Computed values

Task: estimate the r2SCAN+rVV10 result for the band of the Si-O stretch of OH bonded to Si (mixed with the bend of OH bonded to Si; motion of the slab's own bonds; 3 modes per cell) at the reacting site before the step Hf-O-H* + ZrCl4 → Hf-O-ZrCl3* + HCl (earlier: HfCl4 binds at O-H and loses Cl as HCl, then H2O replaces the grafted group's Cl with OH, releasing HCl (three times)) on alpha-cristobalite SiO2 (101) surface carrying 4.9 × 10¹⁴ single silanols/cm² (cell area 1.6 nm²) (remark: such values missed their lab check in r2SCAN+rVV10).
Answer: intensity-weighted centroid of the harmonic frequencies 936 cm-1 and harmonic wavenumber with deuterium substituted for hydrogen 945 cm-1